## Cr2Ge2O7 (C2/m)
r2SCAN+U results
electron effective mass along the b axis: 1.2 m0
electron effective mass along an axis tilted 23 degrees from [101]: 1.4 m0
electron effective mass along an axis tilted 10 degrees from [10−1]: 38 m0

## EuMg5Bi2Sb2 (P-3m1)
r2SCAN+rVV10 results
plasma energy: 0.37 eV
RMS Fermi velocity: 1.84 ×10⁵ m/s
λ × ρ0: 859 ×10⁻¹⁶ Ω m²
lowest free-carrier plasma energy: 0.22 eV
maximum Drude plasma frequency: 0.42 eV
ρλ product along the best axis: 654 ×10⁻¹⁶ Ω m²

## Ca3ZnGe5O14 (P321)
DFT-HSE06 results
calculated bandgap energy: 4.54 eV

## Tl3PbCl5 (P4_1)
r2SCAN+rVV10 results
bulk modulus: 26 GPa